First-principles data

With Boltzmann equation in PBEsol, we obtain for tetragonal CeThO4 (I41/amd) (temperature: 300) an average lattice thermal conductivity at 300 K (PBEsol) of 10.0 W/mK.